Computed values

Q: What does r2SCAN+rVV10 give for the reaction W-O + HBr → W-Br + H-O of one molecule with one W-O bond in glassy WO3 (at one 1.7 Å bond picked for a low transition state, with the attacked W bonded to 5 O, and the leaving O to 1 W, at the transition state) (remark: a learned potential made the glass; its cells are open ones, with large voids; the attacked bond doesn't fully break)?
A: The interatomic distance from the attacked W center to the leaving-group O is 1.75 Å, the W–Br_mol distance at the attacked W is 3.88 Å, the separation between the incoming molecule's Br and the transferred H is 1.53 Å and the d(O_leaving–H_transferred) is 1.46 Å.